An O atom (neighbours Ga at 1.85 Å (which has 4 O), In at 2.14 Å (4 O), Zn at 2.14 Å (4 O), Zn at 2.16 Å (5 O); 2.4 Å from the defect) at an O vacancy (charge +2; the missing O was bonded to 1 In, 1 Ga and 2 Zn; nearest metals In at 2.4 Å, Zn at 2.5 Å, Zn at 2.8 Å, Ga at 3.0 Å and Ga at 3.3 Å) in amorphous In-Ga-Zn oxide (In:Ga:Zn = 1:3:2) was studied in r²SCAN with a full core hole (remark: such values missed their lab check; a learned potential made the glass), where its chemical shift of the O K absorption edge onset vs. the same atom with the defect absent equals 0.07 eV and its change in oxygen K-edge X-ray absorption centroid energy from that of the same atom without the defect equals -0.09 eV.
Within r²SCAN with half a core hole, an O atom (of a hydroxyl; neighbours Zn at 1.86 Å (which has 3 O), Zn at 1.96 Å (5 O); H at 0.983 Å; 0.98 Å from the defect) at interstitial H (charge +1; as a hydroxyl; nearest metals Zn at 2.3 Å, Zn at 2.4 Å, Ga at 2.5 Å, Ga at 2.8 Å and In at 3.2 Å) in InGaZnO₄ quenched into the amorphous state at 270 K ps⁻¹ (remark: such values missed their lab check; a learned potential made the glass) is found to have a chemical shift of the O K absorption edge onset vs. the same atom with the defect absent of 1.63 eV and a change in oxygen K-edge X-ray absorption centroid energy from that of the same atom without the defect of 0.82 eV.
An O atom (of a hydroxyl; neighbours In at 2.17 Å (which has 6 O), In at 2.25 Å (6 O), In at 2.29 Å (6 O); H at 0.967 Å; 0.97 Å from the defect) at interstitial H (charge +1; as a hydroxyl; nearest metals In at 2.7 Å, In at 2.7 Å, In at 2.8 Å, In at 3.2 Å and Ga at 3.4 Å) in amorphous In-Ga-Zn oxide (In:Ga:Zn = 2:1:1) was studied in r²SCAN with a full core hole (remark: such values missed their lab check; a learned potential made the glass), where its chemical shift of the O K absorption edge onset vs. the same atom with the defect absent equals 2.23 eV and its change in oxygen K-edge X-ray absorption centroid energy from that of the same atom without the defect equals 1.19 eV.
Within LAK with a full core hole on r²SCAN geometries, an O atom (neighbours Zn at 1.92 Å (which has 4 O), Zn at 1.94 Å (4 O), In at 2.01 Å (4 O); 3.12 Å from the defect) at an O vacancy (charge +2; the missing O was bonded to 3 In; nearest metals In at 2.5 Å, In at 2.5 Å, In at 2.5 Å, In at 3.3 Å and Zn at 3.4 Å) in amorphous oxide with a metal composition of In:Ga:Zn = 2:1:2 (remark: such values missed their lab check; a learned potential made the glass; includes a lasting rearrangement of the glass) is found to have a chemical shift of the O K absorption edge onset vs. the same atom with the defect absent of -1.38 eV and a change in oxygen K-edge X-ray absorption centroid energy from that of the same atom without the defect of -0.02 eV.
Within LAK with a full core hole on r²SCAN geometries, an O atom (of a hydroxyl; neighbours In at 2.13 Å (which has 6 O), Ga at 2.20 Å (5 O), In at 2.25 Å (5 O); H at 0.972 Å; 0.97 Å from the defect) at interstitial H (charge +1; as a hydroxyl; nearest metals In at 2.8 Å, Ga at 2.9 Å, In at 2.9 Å, In at 3.1 Å and In at 3.1 Å) in amorphous indium gallium oxide with an atomic In:Ga ratio of 3:1 (remark: such values missed their lab check; a learned potential made the glass; includes a lasting rearrangement of the glass) is found to have a chemical shift of the O K absorption edge onset vs. the same atom with the defect absent of 2.19 eV and a change in oxygen K-edge X-ray absorption centroid energy from that of the same atom without the defect of 0.83 eV.
An O atom (neighbours Zn at 1.87 Å (which has 3 O), Zn at 2.06 Å (5 O), In at 2.09 Å (5 O), Zn at 2.13 Å (5 O); 2.45 Å from the defect) at an O vacancy (charge +2; the missing O was bonded to 1 In and 3 Zn; nearest metals Zn at 2.0 Å, Zn at 2.3 Å, In at 2.6 Å, Zn at 2.7 Å and Zn at 3.3 Å) in amorphous indium zinc oxide with an atomic In:Zn ratio of 1:3 was studied in r²SCAN with a full core hole (remark: such values missed their lab check; a learned potential made the glass), where its chemical shift of the O K absorption edge onset vs. the same atom with the defect absent equals 0.07 eV and its change in oxygen K-edge X-ray absorption centroid energy from that of the same atom without the defect equals 0.18 eV.
A hydroxyl's O at interstitial H (charge +1) in amorphous In-Zn oxide (In:Zn = 1:1) was studied in r²SCAN with half a core hole (remark: such values missed their lab check; a learned potential made the glass; some sites aren't minima in HSE06; most sites include a lasting rearrangement of the glass), where its O K-edge XANES onset shift vs. the same atom without the defect (max of 15 sites) equals 2.74 eV, its O K-edge NEXAFS onset shift scatter (1σ, N = 15 sites) equals 0.45 eV, its average defect-induced shift in the oxygen K-edge absorption onset over the 5 sites with 2 In and 1 Zn bonded neighbours, each referenced to the same atom without the defect equals 1.86 eV, its shift of the onset of the O K-edge absorption (relative to the same atom without the defect, mean over the 4 sites where it's bonded to 3 In) equals 1.89 eV, its average defect-induced shift in the oxygen K-edge absorption onset over the 3 sites with 1 In and 2 Zn bonded neighbours, each referenced to the same atom without the defect equals 2.19 eV and its shift of the onset of the O K-edge absorption (relative to the same atom without the defect, mean over the 3 sites where it's bonded to 3 Zn) equals 2.01 eV.
Within r²SCAN with half a core hole, an O atom (neighbours Zn at 1.93 Å (which has 4 O), Zn at 1.94 Å (4 O), Zn at 1.96 Å (4 O), In at 2.09 Å (5 O); 2.98 Å from the defect) at an O vacancy (charge +2; the missing O was bonded to 2 In and 2 Zn; nearest metals Zn at 2.2 Å, Zn at 2.7 Å, In at 2.9 Å, Ga at 3.1 Å and Ga at 3.1 Å) in amorphous oxide with a metal composition of In:Ga:Zn = 3:1:1 (remark: such values missed their lab check; a learned potential made the glass) is found to have a chemical shift of the O K absorption edge onset vs. the same atom with the defect absent of -0.28 eV and a change in oxygen K-edge X-ray absorption centroid energy from that of the same atom without the defect of 0.12 eV.
Within r²SCAN with a full core hole, an O atom (of a hydroxyl; neighbours Ga at 1.86 Å (which has 4 O), Ga at 1.92 Å (6 O); H at 0.996 Å; 1.0 Å from the defect) at interstitial H (charge +1; as a hydroxyl; nearest metals Ga at 2.3 Å, Ga at 2.4 Å, Ga at 2.6 Å, Zn at 2.7 Å and In at 2.7 Å) in amorphous oxide with a metal composition of In:Ga:Zn = 2:2:1 (remark: such values missed their lab check; a learned potential made the glass) is found to have a chemical shift of the O K absorption edge onset vs. the same atom with the defect absent of 1.69 eV and a change in oxygen K-edge X-ray absorption centroid energy from that of the same atom without the defect of 1.29 eV.
Within r²SCAN with a full core hole, an O atom (of a hydroxyl; neighbours In at 2.24 Å (which has 6 O), In at 2.28 Å (6 O), In at 2.36 Å (6 O); H at 0.974 Å; 0.97 Å from the defect) at interstitial H (charge +1; as a hydroxyl; nearest metals In at 2.5 Å, In at 2.6 Å, In at 2.7 Å, In at 2.9 Å and In at 3.1 Å) in amorphous oxide with a metal composition of In:Ga:Zn = 10:1:1 (remark: such values missed their lab check; a learned potential made the glass; includes a lasting rearrangement of the glass) is found to have a chemical shift of the O K absorption edge onset vs. the same atom with the defect absent of 2.14 eV and a change in oxygen K-edge X-ray absorption centroid energy from that of the same atom without the defect of 1.04 eV.
Within r²SCAN with half a core hole, an O atom (of a hydroxyl; neighbours Zn at 1.92 Å (which has 4 O), Zn at 2.01 Å (4 O), In at 2.45 Å (6 O); H at 0.988 Å; 0.99 Å from the defect) at interstitial H (charge +1; as a hydroxyl; nearest metals Zn at 2.3 Å, Zn at 2.5 Å, Ga at 2.5 Å, In at 2.9 Å and Ga at 3.0 Å) in amorphous oxide with a metal composition of In:Ga:Zn = 1:1:2 (remark: such values missed their lab check; a learned potential made the glass) is found to have a chemical shift of the O K absorption edge onset vs. the same atom with the defect absent of 2.13 eV and a change in oxygen K-edge X-ray absorption centroid energy from that of the same atom without the defect of 1.19 eV.
Within LAK with a full core hole on r²SCAN geometries, an O atom (of a hydroxyl; neighbours Ga at 1.89 Å (which has 4 O), Zn at 2.06 Å (4 O); H at 0.965 Å; 0.97 Å from the defect) at interstitial H (charge +1; as a hydroxyl; nearest metals Ga at 2.4 Å, Zn at 2.6 Å, Zn at 2.7 Å, Zn at 2.8 Å and Ga at 3.2 Å) in amorphous oxide with a metal composition of In:Ga:Zn = 1:3:6 (remark: such values missed their lab check; a learned potential made the glass) is found to have a chemical shift of the O K absorption edge onset vs. the same atom with the defect absent of 0.60 eV and a change in oxygen K-edge X-ray absorption centroid energy from that of the same atom without the defect of 0.71 eV.
Within r²SCAN with a full core hole, an O atom (neighbours In at 2.02 Å (which has 5 O), In at 2.19 Å (6 O), In at 2.20 Å (7 O); 2.93 Å from the defect) at an O vacancy (charge +2; the missing O was bonded to 1 In and 3 Zn; nearest metals Zn at 1.8 Å, Zn at 2.4 Å, Zn at 2.5 Å, Zn at 2.9 Å and In at 3.2 Å) in amorphous oxide with a metal composition of In:Ga:Zn = 5:1:6 (remark: such values missed their lab check; a learned potential made the glass) is found to have a chemical shift of the O K absorption edge onset vs. the same atom with the defect absent of -0.25 eV and a change in oxygen K-edge X-ray absorption centroid energy from that of the same atom without the defect of -0.16 eV.
Within r²SCAN with half a core hole, an O atom (neighbours Ga at 1.87 Å (which has 4 O), Ga at 1.89 Å (4 O), Ga at 1.90 Å (5 O); 2.65 Å from the defect) at an O vacancy (charge 0; the missing O was bonded to 3 Ga; nearest metals Ga at 1.5 Å, Ga at 1.6 Å, Ga at 2.5 Å, Ga at 3.3 Å and Ga at 3.3 Å) in Ga₂O₃ in the amorphous state (remark: such values missed their lab check; a learned potential made the glass) is found to have a chemical shift of the O K absorption edge onset vs. the same atom with the defect absent of -0.04 eV and a change in oxygen K-edge X-ray absorption centroid energy from that of the same atom without the defect of -0.15 eV.
Within LAK with a full core hole on r²SCAN geometries, an O atom (neighbours In at 2.03 Å (which has 5 O), In at 2.19 Å (6 O), In at 2.21 Å (6 O), In at 2.22 Å (5 O); 2.58 Å from the defect) at an O vacancy (charge +2; the missing O was bonded to 4 In; nearest metals In at 1.9 Å, In at 2.3 Å, In at 2.6 Å, In at 2.8 Å and In at 3.0 Å) in In₂O₃ in the amorphous state (remark: such values missed their lab check; a learned potential made the glass) is found to have a chemical shift of the O K absorption edge onset vs. the same atom with the defect absent of -0.20 eV and a change in oxygen K-edge X-ray absorption centroid energy from that of the same atom without the defect of -0.38 eV.
An O atom (of a hydroxyl; neighbours Zn at 1.99 Å (which has 5 O), Ga at 2.07 Å (5 O), In at 2.24 Å (6 O); H at 1.025 Å; 1.03 Å from the defect) at interstitial H (charge +1; as a hydroxyl; nearest metals Zn at 2.3 Å, In at 2.6 Å, Ga at 2.7 Å, In at 2.7 Å and In at 2.9 Å) in amorphous oxide with a metal composition of In:Ga:Zn = 4:1:1 was studied in r²SCAN with half a core hole (remark: such values missed their lab check; a learned potential made the glass; includes a lasting rearrangement of the glass), where its chemical shift of the O K absorption edge onset vs. the same atom with the defect absent equals 1.11 eV and its change in oxygen K-edge X-ray absorption centroid energy from that of the same atom without the defect equals 1.05 eV.
An O atom (neighbours Ga at 1.86 Å (which has 5 O), Ga at 1.88 Å (6 O), In at 2.07 Å (4 O); 3.52 Å from the defect) at an O vacancy (charge 0; the missing O was bonded to 1 In and 3 Ga; nearest metals In at 1.5 Å, Ga at 1.6 Å, Ga at 2.7 Å, Ga at 2.7 Å and Ga at 3.1 Å) in amorphous indium gallium oxide with an atomic In:Ga ratio of 1:1 was studied in r²SCAN with a full core hole (remark: such values missed their lab check; a learned potential made the glass; includes a lasting rearrangement of the glass), where its chemical shift of the O K absorption edge onset vs. the same atom with the defect absent equals 0.21 eV and its change in oxygen K-edge X-ray absorption centroid energy from that of the same atom without the defect equals 0.16 eV.
Within r²SCAN with half a core hole, an O atom (neighbours Zn at 1.84 Å (which has 3 O), Zn at 2.01 Å (5 O), In at 2.18 Å (6 O), In at 2.22 Å (6 O); 3.13 Å from the defect) at an O vacancy (charge +2; the missing O was bonded to 1 Ga and 2 Zn; nearest metals Zn at 2.4 Å, Zn at 2.5 Å, Ga at 2.7 Å, In at 2.9 Å and Ga at 3.4 Å) in amorphous oxide with a metal composition of In:Ga:Zn = 5:1:3 (remark: such values missed their lab check; a learned potential made the glass) is found to have a chemical shift of the O K absorption edge onset vs. the same atom with the defect absent of -0.81 eV and a change in oxygen K-edge X-ray absorption centroid energy from that of the same atom without the defect of 0.03 eV.
An O atom (neighbours Ga at 1.81 Å (which has 4 O), Zn at 1.94 Å (4 O), Ga at 1.98 Å (4 O); 2.94 Å from the defect) at an O vacancy (charge 0; the missing O was bonded to 1 In, 1 Ga and 2 Zn; nearest metals Ga at 1.6 Å, Zn at 1.7 Å, In at 2.4 Å, Zn at 2.6 Å and Zn at 3.3 Å) in amorphous oxide with a metal composition of In:Ga:Zn = 1:1:4 was studied in LAK with a full core hole on r²SCAN geometries (remark: such values missed their lab check; a learned potential made the glass), where its chemical shift of the O K absorption edge onset vs. the same atom with the defect absent equals -0.56 eV and its change in oxygen K-edge X-ray absorption centroid energy from that of the same atom without the defect equals -0.08 eV.